Q: What does DFT-PBE give for hexagonal BaVSe3 [P63/mmc] (spins ferromagnetic)?
A: The ΔE_f is -1.21 eV per atom.

Task: estimate the DFT (r2SCAN) result for a sheet of TaMoS2Se2.
Answer: ΔE_f -0.96 eV per atom